Simulation summary

When a regular Si-O bond in the near-interface region of SiO₂ on the (11̄00) surface of GaN (1.3 Å into the amorphous SiO2 from interface 1, total charge 0, reaction: among the atoms of Si-O + a free H atom, a step that forms O-H) is calculated with HSE06 (remark: one path at one site in one model; not checked against measurements), the energy of the initial state relative to the neutral site alone and a free H atom is 0.15 eV.

When V_O near an interface of the Al-doped HfO₂/SiO₂/Si(001) stack (0.8 Å into the amorphous SiO2 from interface 2, the first interface of SiO2 with HfO2, total charge 0, reaction: Si-Si + a free H atom → Si• + H-Si, or a bridge of H) is calculated with LC-ωPBE (remark: one path at one site in one model; may include a change elsewhere in the stack; not checked against measurements), the energy of the initial state relative to the neutral site alone and a free H atom is 0.13 eV, the energy of the transition state relative to the neutral site alone and a free H atom is 0.18 eV and the energy of the final state relative to the neutral site alone and a free H atom is -0.76 eV.